Calculated properties

| Compound | Space group | System | Functional | Result | expt. |
|---|---|---|---|---|---|
| CuPdLiGe | No. 216 | - | r²SCAN | D_calc 7.88 g/cm^3; ΔE vs. competing phases 44 meV/atom; crystal binding energy relative to isolated atoms 3.72 eV atom⁻¹; electronic DOS g(E_F) 0.31 per eV per atom | - |
| TbPdCuP2 | I-4m2 | - | a learned potential, Reuss's bound at 300 K, on a structure that the potential relaxed and DFT didn't | Reuss bulk modulus at 300 K from a machine-learning interatomic potential 128.2 GPa | - |
| MgPd4PtSe | P4/mmm | - | PBEsol | D_calc 10.99 g/cm^3; electronic DOS g(E_F) 0.33 per eV per atom | - |
| SnK2As2S6 | No. 147 | - | rev-vdW-DF2 | magnetization M 0.0 μ_B/atom | - |
| BiLi5O5 | No. 12 | - | a calculation of effective masses (r²SCAN on HSE06's structure, without spin-orbit coupling) | energy separation between the VBM and the opposite-spin valence band edge 0.00 eV | - |
| AlBe2LiC2 | No. 160 | - | HSE06 | calculated electronic band gap 1.3 eV | - |
| NaGeIO6 | No. 149 | - | r²SCAN | magnetization M 0.0 μ_B/atom | - |
| ZnSc3C | No. 221 | - | LDA | ΔE_f -0.4 eV atom⁻¹ | - |
| WS2 | No. 187 | - | r²SCAN+D4 | D_calc 6.91 g/cm^3; ΔE vs. competing phases 22 meV/atom | WS2 (hexagonal, P63/mmc): density = 7.5 g/cm³ (298 K) |
| LaLuW2N6 | Pc | - | r²SCAN+rVV10 | frequency of the lowest Γ-point optical mode 74 cm⁻¹; maximum phonon frequency ω_max at Γ (with NAC) 979 cm⁻¹ | - |
| CsBr3F | No. 123 | - | optB86b-vdW | D_calc 3.77 g/cm^3; ΔE vs. competing phases 144 meV/atom; electronic DOS g(E_F) 1.27 per eV per atom | - |
| RuLaC2 | No. 9 | - | a learned potential, on a structure that the potential relaxed and DFT didn't | volume of the MLFF-optimized structure without DFT optimization 14.85 Å^3/atom; ΔE_f with both energy and relaxation from an ML potential instead of DFT -0.185 eV atom⁻¹; ΔE_MLIP vs. competing phases (MLIP-relaxed, not DFT-relaxed) 57 meV/atom | - |
| BeO | No. 216 | - | r²SCAN | ΔE_f -3.0 eV atom⁻¹ | BeO (P63mc): formation enthalpy = -611 kJ/mol (from combustion enthalpy of the element) |
| Ti4Be16Pb4SrO29 | No. 8 | - | HSE06 | calculated electronic band gap 3.2 eV | - |
| Lu2Sn2O7 | Fd-3m | - | r²SCAN | ε_∞ 4.07; frequency of the lowest Γ-point optical mode 53 cm⁻¹; maximum phonon frequency ω_max at Γ (with NAC) 764 cm⁻¹ | - |
| PbI2 | No. 160 | - | r²SCAN, of the electrons alone | optical anisotropy Δn 0.116; index of refraction (n) 2.367 | PbI2 (P-3m1): refractive index = 2.7 |
| ScYS2 | No. 166 | pair: Sc Y | a learned potential, in random cells that it relaxed and DFT didn't | MLIP ordering energy (MLIP-relaxed cells, no DFT relaxation) 9 meV/atom | - |
| Re2ZrH4 | No. 88 | - | r²SCAN | D_calc 12.72 g/cm^3; ΔE vs. competing phases 227 meV/atom; crystal binding energy relative to isolated atoms 4.35 eV atom⁻¹; electronic DOS g(E_F) 0.50 per eV per atom | - |
| NdLi5B16O28 | No. 1 | - | r²SCAN, Reuss's bound at 300 K | r2SCAN-calculated K_Reuss at 300 K 45.5 GPa | - |
| Pd3Cs2Si3 | No. 189 | - | PBEsol | V/N 27 Å^3/atom | - |
| NaN3 | No. 140 | element: Na | PBEsol, harmonic | lowest non-acoustic phonon frequency at Γ using the PBEsol functional (negative values denote imaginary modes) 114 cm⁻¹; highest Γ-point phonon frequency without LO-TO splitting (PBEsol) 2115 cm⁻¹; PBEsol frequency of the softest cell-doubling mode (negative values denote imaginary modes) 77 cm⁻¹; GGA-PBEsol frequency of the leading phonon instability (negative, 0 if absent) 0 cm⁻¹; upper edge of the PBEsol phonon spectrum 2178 cm⁻¹; average phonon wavenumber in GGA-PBEsol 503 cm⁻¹ | - |
| CaF | No. 129 | - | r²SCAN | ΔE_f -3.2 eV atom⁻¹ | - |
| scheelite NbLaO4 | - | - | r²SCAN | magnetization M 0.0 μ_B/atom | - |
| Ir3Y5 | No. 193 | - | r²SCAN+rVV10 | ΔE_f -0.8 eV atom⁻¹ | - |